compound, symmetry, case, functional, remark, result, expt.
TiMoCN, "P6_3mc, hexagonal", "neutral vacancy on the N sublattice (VN), 32-atom cell", DFT (PBEsol), -, electronic density of states near the Fermi level (within about 0.4 eV) 0.624 states/eV per atom; spin polarization near the Fermi level 5.60 %; net μ_spin per cell 5.016 Bohr magnetons; maximum spin magnetic moment on a single atom 0.366 Bohr magnetons, -
Y3ZnGa2, P-3m1, "(10-10) surface, 8.6 Å film", HSE06 hybrid DFT, doubtful: it includes the strain energy of another functional's geometry, surface formation energy 1.2 J/m2, -
intermetallic Mn2Fe4Co, "R3m, rhombohedral", -, MEAM (force field), without LO-TO splitting, highest-frequency Γ mode without LO–TO splitting 287 cm^-1, -
titanium platinum nickel germanide (Ti3Pt2NiGe3), "Imm2, orthorhombic", "In replacing Ge (InGe) (next to 2 Ni, 2 Pt and 6 Ti), 1 in 12", DFT (PBEsol), -, substitution energy 1.5 eV, -
LaTiPO, P4/nmm, "Y substituting for La, 1 in 8", HSE12, -, electronic density of states near the Fermi level (within about 0.4 eV) 0.291 states/eV per atom, -
intermetallic TiV4Cr, "C2/m, monoclinic", "(010) surface, 10.4 Å film", SCAN+rVV10, -, electronic density of states near the Fermi level (within about 0.2 eV) 1.334 states/eV per atom, -
intermetallic ScNi, "Pm-3m, cubic", -, r2SCAN meta-GGA, -, lattice parameter a 3.147 Å; density ρ 5.523 g/cm³; mean distance to the closest neighbouring atom 2.725 Å; minimum atomic pair distance r_min 2.725 Å, a = 3.171 Å (CsCl type)
intermetallic Sr2AuAg3Al4, "P-4m2, tetragonal", "neutral Ag antisite on the Al site (AgAl) (site 2 of 3), 30-atom cell", DFT (PBEsol), -, electronic density of states near the Fermi level (within about 0.4 eV) 0.497 states/eV per atom, -